According to r2SCAN + T-matrix and Boltzmann transport, the point defect Sn_Si in 3C-silicon carbide (electrically neutral) (remark: this method missed its lab check; may not be converged in the phonon mesh) has a threshold defect concentration (lowering the lattice thermal conductivity at 300 K by 10%) of 1.8e+18 cm⁻³ and a threshold defect concentration (lowering the lattice thermal conductivity at 300 K by 50%) of 5.8e+19 cm⁻³.